Calculated properties

KSnCl3 (Pna21), (112) surface; r2SCAN+rVV10; surface energy σ: 0.23 J m⁻²
AuIn2Li(311) surface (#225); r2SCAN+rVV10 (remark: perhaps lowered by a distortion); surface energy σ: 0.51 J m⁻²
As4CdZn(010) surface (#14); r2SCAN; surface energy σ: 0.52 J m⁻²
SnZr2(103) surface (#62); r2SCAN; surface energy σ: 1.62 J m⁻²
Cd2GeP4Sn(103) surface (#82); r2SCAN; surface energy σ: 0.75 J m⁻²
Mn6NaO18Sr5(100) surface (#36); r2SCAN; surface energy σ: 0.96 J m⁻²
Ag5Al5BeCaTe12(12-2) surface (#5); r2SCAN; surface energy σ: 0.33 J m⁻²
La8N16SrZr7(010) surface (#1); r2SCAN; surface energy σ: 1.10 J m⁻²
beta-silver aluminate(011) surface; r2SCAN; surface energy σ: 1.26 J m⁻²
Ni3Pd3Ti2(10-10) surface (#194), no spin; r2SCAN; surface energy σ: 2.09 J m⁻²
Au4RbY2(001) surface (#139); r2SCAN; surface energy σ: 0.32 J m⁻²
LuGeSe3 (P21/c), (102) surface; r2SCAN+D4; surface energy σ: 0.28 J m⁻²